{"compound": "bare molybdenum(110) versus amorphous TiO2, OH coverage 4.1 nm⁻²", "system": "initial uptake of bis(tert-butylimido)bis(dimethylamido)molybdenum with no inhibitor, precursor supplied at 10 Pa", "method": "transition-state theory on rev-vdW-DF2//r2SCAN+rVV10 (no better than guessing on published processes)", "remark": "this method missed its lab check on sticking probabilities; first steps on ideal surfaces, not a film's selectivity; one patch of a glass that a learned potential made; the limits are for a further step that takes 1 s or no time; this approach missed its lab check on selectivity; uptake on Mo(110) may be too high", "lower bound on the orders of magnitude by which uptake is faster on Mo(110) than on TiO2 at 350 °C": 0.5, "maximum log10 ratio of uptake rates, Mo(110) over TiO2, at 350 °C (upper bound)": 2.1}